cubic ThPdSn (F-43m), using the ThNiSn cell parameters by r2SCAN => lowest optical phonon at the zone centre (negative if imaginary) 156.7 cm⁻¹